Calculated properties

[r2SCAN] beta-Si3N4 in P6_3/m, Pt_Si defect, charge -2 (remark: the ground state's spin is unsure): Si Bader charge (one atom, 3.0 Å from the defect center) = 3.08 e, N Bader charge (one atom, 3.0 Å from the defect center) = -2.32 e, mean Bader charge per atom for 2 Si atoms lying 3.1 Å from the defect center = 3.08 e, N Bader charge (one atom, 3.1 Å from the defect center) = -2.31 e, N Bader charge (one atom, 3.2 Å from the defect center) = -2.31 e, mean Bader charge per atom for 2 Si atoms lying 3.3 Å from the defect center = 3.08 e
[r2SCAN on r2SCAN+rVV10 geometries] clean NiSi(010) (Pnma setting, b the shortest axis), surface Si atom (bonded to 4 Ni, and to Cl and Nb of the adsorbate; 0.1 Å above the adsorbate-free surface's top heavy atom; one of 2 alike) beside reacted NbCl5 (split into Cl3Nb (on Ni and Si), Cl (on Si) and Cl (on Ni and Si)), coverage 0.89 per nm² (remark: the thin slab distorts; the surface is metastable, as it has a lower form; other products may be lower): Si Bader charge (ground state) = 0.80 e, Bader charge of Si with the core hole (hole charge included) = 0.11 e